Simulation summary

According to PBE, MgSn4O5 (space group R3m) (on the lattice of MgZn4O5) (remark: doubtful: the gap is so narrow that the bands may be crossed or inverted) has a calculated energy gap of 0.05 eV.

At the vdW-DF level, ZrSnS4 (space group P2/m) shows an average volume per atom of 25.4 Å³/atom.

At the revPBE level, Ca2NbO6Sc (space group I4/m) (remark: doubtful) shows a directionally averaged hole effective mass (harmonic mean) of 0.838 m0.

At the PBEsol level, AlGaN2 (space group P3m1) (ε_biax = -0.5% in the (0001) plane) shows a directionally averaged hole effective mass (harmonic mean) of 0.621 m0.